First-principles data

Formula; Space group; Case; Functional; Remark; Result
lithium yttrium borohydride (LiY(BH4)4); P-42m, tetragonal; negative charge carriers (e⁻); HSE06 + SOC; -; "Seebeck coefficient at 300 K and a carrier concentration of 1e+18 cm⁻³ -669 μV K⁻¹; Seebeck coefficient at 300 K and a carrier concentration of 1e+19 cm⁻³ -471 μV K⁻¹; Seebeck coefficient at 300 K and a carrier concentration of 1e+20 cm⁻³ -275 μV K⁻¹; Seebeck coefficient at 300 K and a carrier concentration of 1e+21 cm⁻³ -94 μV K⁻¹"
Cu2SiSe3; Cc, monoclinic; holes; r2SCAN + SOC; The undoped crystal's own electrons and holes change the coefficient by 10 μV/K or more up to 10¹⁸ per cm³ at 600 K and up to 10¹⁹ at 900 K, and the second set's often at heavier doping and lower temperature too. Those values, of which some even have their sign reversed, hang on the gap, and on giving electrons and holes the same relaxation time. r2SCAN usually makes a gap too narrow. HSE06 gives these bands a gap of 1.37 eV; "Seebeck coefficient at 300 K and a carrier concentration of 1e+18 cm⁻³ 540 μV K⁻¹; Seebeck coefficient at 300 K and a carrier concentration of 1e+19 cm⁻³ 347 μV K⁻¹; Seebeck coefficient at 300 K and a carrier concentration of 1e+20 cm⁻³ 179 μV K⁻¹; Seebeck coefficient at 300 K and a carrier concentration of 1e+21 cm⁻³ 65 μV K⁻¹"
KC3O5N4H; P-1, triclinic; negative charge carriers (e⁻); r2SCAN + SOC; The electrons are so heavy that they may hop rather than move in bands, which the calculation assumes; "Seebeck coefficient at 900 K and a carrier concentration of 1e+18 cm⁻³ -793 μV K⁻¹; Seebeck coefficient at 900 K and a carrier concentration of 1e+19 cm⁻³ -595 μV K⁻¹; Seebeck coefficient at 900 K and a carrier concentration of 1e+20 cm⁻³ -396 μV K⁻¹; Seebeck coefficient at 900 K and a carrier concentration of 1e+21 cm⁻³ -191 μV K⁻¹"
Ca4V2O9; P-3c1, trigonal; holes; HSE06 + SOC; The holes are so heavy that they may hop rather than move in bands, which the calculation assumes; "Seebeck coefficient at 300 K and a carrier concentration of 1e+18 cm⁻³ 841 μV K⁻¹; Seebeck coefficient at 300 K and a carrier concentration of 1e+19 cm⁻³ 643 μV K⁻¹; Seebeck coefficient at 300 K and a carrier concentration of 1e+20 cm⁻³ 444 μV K⁻¹; Seebeck coefficient at 300 K and a carrier concentration of 1e+21 cm⁻³ 242 μV K⁻¹"
stannite copper zinc silicon sulfide; I-42m, tetragonal; 300 K; r²SCAN; -; "phonon thermal conductivity along the a axis 8.0 W/m-K; lattice thermal conductivity along the b axis 8.0 W/m-K; c-axis lattice thermal conductivity 7.0 W/m-K"
Ba2Ni3O8; C2/m; -; r2SCAN+U; -; "mean Ba on-site force constant 123 N/m; mean Ni on-site force constant 503 N/m; mean O on-site force constant 211 N/m"
TiGeO4; I-4m2, tetragonal; -; r²SCAN; signs depend on the cell's orientation; "ionic contribution to the Pockels coefficient r51 6.06 pm/V; ionic contribution to the Pockels coefficient r13 2.70 pm/V"
TlTbP2Se6; P21, monoclinic; 300 K; r2SCAN+rVV10; -; "phonon thermal conductivity along the a axis 0.78 W/m-K; lattice thermal conductivity along the b axis 0.83 W/m-K; c-axis lattice thermal conductivity 0.48 W/m-K"
CaBiO3; R3, rhombohedral; negative charge carriers (e⁻); HSE06 + SOC; -; "Seebeck coefficient at 300 K and a carrier concentration of 1e+18 cm⁻³ -644 μV K⁻¹; Seebeck coefficient at 300 K and a carrier concentration of 1e+19 cm⁻³ -447 μV K⁻¹; Seebeck coefficient at 300 K and a carrier concentration of 1e+20 cm⁻³ -257 μV K⁻¹; Seebeck coefficient at 300 K and a carrier concentration of 1e+21 cm⁻³ -121 μV K⁻¹"
beryllium diphosphide (BeP2); C2/c, monoclinic; -; r²SCAN; -; "percent change in lattice parameter a per 1% change in volume 0.33; percent change in lattice parameter b per 1% change in volume 0.33; percent c-axis strain at 1% volumetric strain 0.33"
AgInAl4Se8; C2, monoclinic; -; r2SCAN+rVV10 and r2SCAN; -; "maximum longitudinal piezoelectric stress coefficient 0.22 C/m2; longitudinal piezoelectric d constant maximised over direction 4.0 pC/N; highest piezoelectric d constant for shear deformation 7.8 pC/N; hydrostatic charge coefficient dh (absolute value) 0.5 pC/N; largest longitudinal open-circuit electric field per unit uniaxial stress 50.0 mV m/N; maximum k_t² 0.7 %"
KZnSb; P-6m2, hexagonal; -; r2SCAN+rVV10; without LO-TO splitting; ω_max(Γ) 215 cm^-1
Ba2H3Br; P-3m1, trigonal; 300 K; r²SCAN; -; "cubic anharmonic force as a percentage of the harmonic force at classical thermal displacements 20; four-phonon percentage of the total scattering rate of heat-carrying phonons 22; coherences' conductivity κC as a percentage of total lattice thermal conductivity 7"
TeSeO4; Cc; -; r²SCAN; -; isochoric specific heat capacity (298 K) 0.430 J g⁻¹ K⁻¹
NiTi2O2(PO4)2; P21/c, monoclinic; -; r2SCAN+U and HSE06; -; "frequency of the strongest IR mode 660 cm^-1; maximum IR mode intensity 3691 km/mol; summed IR intensity ΣI_IR 20076 km/mol; maximum polar-mode LO frequency ωLO 1232 cm^-1"
orthorhombic Y-123; -; -; r²SCAN; -; "vibrational Helmholtz energy A_vib at 50 K 50 meV/atom; vibrational Helmholtz energy A_vib at 100 K 48 meV/atom; vibrational Helmholtz energy A_vib at 200 K 35 meV/atom; vibrational Helmholtz energy A_vib at 298 K 14 meV/atom; vibrational Helmholtz energy A_vib at 600 K -90 meV/atom; vibrational Helmholtz energy A_vib at 1000 K -286 meV/atom"
C6H15NO8; P21, monoclinic; negative charge carriers (e⁻); HSE06 + SOC; The electrons are so heavy that they may hop rather than move in bands, which the calculation assumes; "Seebeck coefficient at 300 K and a carrier concentration of 1e+18 cm⁻³ -714 μV K⁻¹; Seebeck coefficient at 300 K and a carrier concentration of 1e+19 cm⁻³ -515 μV K⁻¹; Seebeck coefficient at 300 K and a carrier concentration of 1e+20 cm⁻³ -316 μV K⁻¹; Seebeck coefficient at 300 K and a carrier concentration of 1e+21 cm⁻³ -116 μV K⁻¹"
Mn5Ge3; P63/mcm; at 600 K; r²SCAN; "metallic, and in good metals electrons carry most of the heat; by PBEsol, their part is 7.7 W/(m K) at 300 K; the lattice part leaves out scattering by electrons, so may be too high"; "lattice thermal conductivity 2.8 W/m-K; phonon thermal conductivity of the isotopically pure crystal 2.8 W/m-K; κ_lat (grain size 100 nm) 2.5 W/m-K; lattice component of thermal diffusivity 0.95 mm²/s; isochoric volumetric heat capacity 2.90 MJ/(m³ K); heat-capacity-weighted anharmonic linewidth (% of frequency) 2.9"
InSb2Se; C2/m, monoclinic; -; r2SCAN + SOC; The undoped crystal's own electrons and holes change the coefficient by 10 μV/K or more up to 10¹⁹ per cm³ at 300 K, up to 10²⁰ at 600 K and up to 10²⁰ at 900 K, and the second set's often at heavier doping and lower temperature too. Those values hang on the overlap, and on giving electrons and holes the same relaxation time. r2SCAN can close a real gap. HSE06 gives these bands a gap of 0.17 eV; "300 K conductivity-to-relaxation-time ratio (undoped) 1.5 ×10¹⁸ per Ω m s; 600 K conductivity-to-relaxation-time ratio (undoped) 3.9 ×10¹⁸ per Ω m s; 900 K conductivity-to-relaxation-time ratio (undoped) 7.4 ×10¹⁸ per Ω m s"
TiSe5; Cmcm, orthorhombic; 600 K; r2SCAN+rVV10; -; "frequency below which phonons contribute 50% of κL in 100 nm grains 57 cm^-1; frequency below which phonons contribute 90% of κL in 100 nm grains 123 cm^-1"
Na2Mo2O5(SeO3)2; C2/c, monoclinic; -; HSE; -; "high-frequency dielectric constant 3.52; real part of the refractive index 1.88; birefringence magnitude 0.237; sub-gap reflectivity R 0.093; αe 25.0 Å³ per formula unit"
BiAlO3; R-3, rhombohedral; 300 K; r2SCAN+rVV10; -; "cubic anharmonic force as a percentage of the harmonic force at classical thermal displacements 14; four-phonon percentage of the total scattering rate of heat-carrying phonons 2; coherences' conductivity κC as a percentage of total lattice thermal conductivity 2"
RuGa3; P42/mnm, tetragonal; -; HSE06 + SOC; -; "Seebeck coefficient at zero doping and T = 600 K 358 μV K⁻¹; Seebeck coefficient at zero doping and T = 900 K 298 μV K⁻¹"
Ti2Ru3As2; R3m; electrons; r2SCAN + SOC; The undoped crystal's own electrons and holes change the coefficient by 10 μV/K or more up to 10¹⁹ per cm³ at 600 K and up to 10²⁰ at 900 K, and the second set's often at heavier doping and lower temperature too. Those values, of which some even have their sign reversed, hang on the gap, and on giving electrons and holes the same relaxation time. r2SCAN usually makes a gap too narrow. HSE06 gives these bands a gap of 0.86 eV; "Seebeck coefficient at 600 K and a carrier concentration of 1e+18 cm⁻³ -271 μV K⁻¹; Seebeck coefficient at 600 K and a carrier concentration of 1e+19 cm⁻³ -518 μV K⁻¹; Seebeck coefficient at 600 K and a carrier concentration of 1e+20 cm⁻³ -334 μV K⁻¹; Seebeck coefficient at 600 K and a carrier concentration of 1e+21 cm⁻³ -157 μV K⁻¹"